## VPdAu in No. 107, (1 1 0) face, 13.6 Å film
HSE results
density of states N(E) averaged over approximately EF ± 0.2 eV: 0.327 states/eV per atom
spin polarisation of the electronic states near the Fermi level: -3.65 %
largest local spin magnetic moment μ_spin: 2.639 Bohr magnetons

## LaCo2Ga5 in Immm
r²SCAN results
density of states N(E) averaged over approximately EF ± 0.2 eV: 0.507 states/eV per atom

## HfPdNiAl in P63mc
r²SCAN results
density of states N(E) averaged over approximately EF ± 0.2 eV: 0.554 states/eV per atom

## CaNbBi2O8 in No. 65, (1 0 0) face, 10.4 Å film
r²SCAN results
density of states N(E) averaged over approximately EF ± 0.2 eV: 0.121 states/eV per atom

## Pt2PdGe4 in R-3m, (11-20) surface, 6.0 Å film
GGA-PBEsol results
density of states N(E) averaged over approximately EF ± 0.2 eV: 0.472 states/eV per atom

## Ni3AuInBi in No. 156
HSE results
density of states N(E) averaged over approximately EF ± 0.2 eV: 0.312 states/eV per atom

## BaAu2InSn in No. 129, (1 1 0) face, 7.3 Å film
HSE results
density of states N(E) averaged over approximately EF ± 0.2 eV: 0.500 states/eV per atom

## Sc2TiB6 in No. 191, (10-10) face, 9.3 Å film
HSE results
density of states N(E) averaged over approximately EF ± 0.2 eV: 0.226 states/eV per atom